In experiments on Zr3Si2 (P4/mbm), the density is 5.88 g/cm³ (U3Si2 type). At the GGA-PBEsol level, Zr3Si2 in P4/mbm shows a volumetric mass density of 6.02 g cm⁻³, a formation energy with respect to competing phases of -32 meV atom⁻¹ and a Fermi-level density of states of 0.81 per eV per atom.
At the r²SCAN level, monoclinic MgHfAu₄ in C2/m shows a volumetric mass density of 15.25 g cm⁻³, a formation energy with respect to competing phases of -40 meV atom⁻¹, a crystal binding energy relative to isolated atoms of 4.21 eV/atom and a Fermi-level density of states of 0.30 per eV per atom.
According to r²SCAN, monoclinic Pd₄GeAs₃ in Pm has a volumetric mass density of 8.84 g cm⁻³, a formation energy with respect to competing phases of 99 meV atom⁻¹, a crystal binding energy relative to isolated atoms of 3.93 eV/atom and a Fermi-level density of states of 0.42 per eV per atom.
At the r²SCAN level, Ca4IrO6 in R-3c shows a volumetric mass density of 5.32 g cm⁻³, a formation energy with respect to competing phases of 30 meV atom⁻¹, a crystal binding energy relative to isolated atoms of 5.55 eV/atom and a Fermi-level density of states of 0.07 per eV per atom.
At the r²SCAN+rVV10 level, Bi3InTe6 in R-3m shows a volumetric mass density of 7.31 g cm⁻³, a formation energy with respect to competing phases of 16 meV atom⁻¹, a crystal binding energy relative to isolated atoms of 2.80 eV/atom and a Fermi-level density of states of 0.01 per eV per atom.
According to r²SCAN, orthorhombic Y₂MgIr₂ in Immm has a volumetric mass density of 9.33 g cm⁻³, a formation energy with respect to competing phases of -29 meV atom⁻¹, a crystal binding energy relative to isolated atoms of 5.64 eV/atom and a Fermi-level density of states of 0.46 per eV per atom.
According to r²SCAN, hexagonal Cu₇₂InSi₂₃ in P6̄m2 (nonmagnetic calculation) has a volumetric mass density of 7.87 g cm⁻³, a crystal binding energy relative to isolated atoms of 4.11 eV/atom and a Fermi-level density of states of 0.256 per eV per atom.
At the r²SCAN level, orthorhombic CuAlTeSe in I2₁2₁2₁ shows a volumetric mass density of 5.06 g cm⁻³, a formation energy with respect to competing phases of 26 meV atom⁻¹ and a crystal binding energy relative to isolated atoms of 3.64 eV/atom.
At the r²SCAN level, tetragonal LaRu₂Si₂N in I4/mmm shows a volumetric mass density of 7.10 g cm⁻³, a formation energy with respect to competing phases of 5 meV atom⁻¹, a crystal binding energy relative to isolated atoms of 6.14 eV/atom and a Fermi-level density of states of 0.22 per eV per atom.
According to r²SCAN, MgTe2O5 in Pbcn has a volumetric mass density of 5.11 g cm⁻³, a formation energy with respect to competing phases of 10 meV atom⁻¹ and a crystal binding energy relative to isolated atoms of 4.16 eV/atom.
According to r²SCAN+rVV10, tetragonal ordered ZnSe₀.₂S₀.₈ in I4̄m2 has a volumetric mass density of 4.45 g cm⁻³, a formation energy with respect to competing phases of 6 meV atom⁻¹ and a crystal binding energy relative to isolated atoms of 3.28 eV/atom.
According to r²SCAN+rVV10, L12-ordered Pt₃Cu has a volumetric mass density of 18.90 g cm⁻³, a formation energy with respect to competing phases of -17 meV atom⁻¹, a crystal binding energy relative to isolated atoms of 5.76 eV/atom and a Fermi-level density of states of 0.78 per eV per atom.
At the r²SCAN+rVV10 level, orthorhombic Cu₁₆Cd₇NiSn₈Te₁₆S₁₆ in Fmm2 shows a volumetric mass density of 5.62 g cm⁻³, a formation energy with respect to competing phases of 64 meV atom⁻¹, a crystal binding energy relative to isolated atoms of 3.41 eV/atom and a Fermi-level density of states of 0.04 per eV per atom.
According to r²SCAN, β-niobium oxynitride has a volumetric mass density of 6.35 g cm⁻³, a formation energy with respect to competing phases of -68 meV atom⁻¹ and a crystal binding energy relative to isolated atoms of 6.68 eV/atom.
According to r²SCAN, BaAg6Ga2 in P4/mmm has a volumetric mass density of 8.20 g cm⁻³, a formation energy with respect to competing phases of 36 meV atom⁻¹, a crystal binding energy relative to isolated atoms of 2.93 eV/atom and a Fermi-level density of states of 0.38 per eV per atom.
As measured, Hf2S (P63/mmc) has a density of 11 g/cm³ (x-ray). According to r²SCAN, hexagonal dihafnium sulfide in P6₃/mmc has a volumetric mass density of 11.11 g cm⁻³, a formation energy with respect to competing phases of -44 meV atom⁻¹, a crystal binding energy relative to isolated atoms of 6.40 eV/atom and a Fermi-level density of states of 0.37 per eV per atom.
Measurements on ScVO4 (I41/amd) find a density of 3600 kg/m³. At the r²SCAN+rVV10 level, zircon-type scandium vanadate shows a volumetric mass density of 3.81 g cm⁻³, a formation energy with respect to competing phases of -81 meV atom⁻¹ and a crystal binding energy relative to isolated atoms of 6.59 eV/atom.
At the r²SCAN level, Y2CoNi5 in R3m shows a volumetric mass density of 7.75 g cm⁻³, a formation energy with respect to competing phases of 37 meV atom⁻¹, a crystal binding energy relative to isolated atoms of 4.81 eV/atom and a Fermi-level density of states of 0.82 per eV per atom.
According to r²SCANh, monoclinic ordered ZnTe₀.₀₆₂₅Se₀.₉₃₇₅ in Cm has a volumetric mass density of 5.30 g cm⁻³ and a formation energy with respect to competing phases of 9 meV atom⁻¹.
At the r²SCAN level, monoclinic Ti₃GeO₈ in P2/m shows a volumetric mass density of 4.69 g cm⁻³, a formation energy with respect to competing phases of 14 meV atom⁻¹ and a crystal binding energy relative to isolated atoms of 6.30 eV/atom.
As measured, K2GeSe3 (P-1) has a density of 3.48 g/cm³ (triclinic, directly measured density). At the r²SCAN+rVV10 level, triclinic K₂GeSe₃ in P1̄ shows a volumetric mass density of 3.49 g cm⁻³, a formation energy with respect to competing phases of -10 meV atom⁻¹ and a crystal binding energy relative to isolated atoms of 3.34 eV/atom.
At the r²SCAN level, AgGa5Se4S4 in P-42m shows a volumetric mass density of 4.58 g cm⁻³ and a crystal binding energy relative to isolated atoms of 3.47 eV/atom.
At the r²SCAN+rVV10 level, rhombohedral La₆WO₁₂ in R3̄ shows a volumetric mass density of 6.66 g cm⁻³, a formation energy with respect to competing phases of -9 meV atom⁻¹ and a crystal binding energy relative to isolated atoms of 7.11 eV/atom.
According to r²SCAN, rhombohedral Nb₃Mo₃AlSn in R3 has a volumetric mass density of 8.74 g cm⁻³, a formation energy with respect to competing phases of 29 meV atom⁻¹ and a Fermi-level density of states of 0.49 per eV per atom.